DFT results

| compound | case | theory | remark | result |
|---|---|---|---|---|
| a-In–Ga–Zn–O with cation ratio In:Ga:Zn = 1:4:1 | In atom (bonded to 6 O; 2.78 Å from the defect) at interstitial H (charge +1; as a hydroxyl; nearest metals Ga at 2.4 Å, In at 2.8 Å, Ga at 2.8 Å, Ga at 3.0 Å and In at 3.1 Å) | DFT (r2SCAN) | such values missed their lab check, which had only other elements; a learned potential made the glass | quadrupole coupling C_Q of ¹¹⁵In 219 MHz; field-gradient asymmetry η 0.46 |
| amorphous In-Zn-O with In:Zn = 2:1 | In atom (bonded to 5 O; 3.17 Å from the defect) at an O vacancy holding two H (charge 0; as two H on metals; the missing O was bonded to 3 In and 1 Zn; nearest metals In at 2.0 Å, In at 2.1 Å, In at 2.4 Å, Zn at 2.7 Å and In at 3.3 Å) | HSE06 on r2SCAN geometries | such values missed their lab check, which had only other elements; a learned potential made the glass | quadrupole coupling C_Q of ¹¹⁵In 190 MHz |
| amorphous In-Zn oxide (In:Zn = 5:1) | In atom (bonded to 6 O; 2.74 Å from the defect) at an O vacancy holding one H (charge +1; as H on metal; the missing O was bonded to 4 In; nearest metals In at 2.0 Å, In at 2.4 Å, In at 2.5 Å, In at 2.7 Å and Zn at 3.1 Å) | DFT (r2SCAN) | such values missed their lab check, which had only other elements; a learned potential made the glass | quadrupole coupling C_Q of ¹¹⁵In 262 MHz; field-gradient asymmetry η 0.59 |
| a-In–Ga–Zn–O with cation ratio In:Ga:Zn = 3:2:1 | In atom (bonded to 5 O at 2.06 to 2.16 Å), defect-free, quenched sample 6 | HSE06 on r2SCAN geometries | such values missed their lab check, which had only other elements; a learned potential made the glass | quadrupole coupling C_Q of ¹¹⁵In 173 MHz |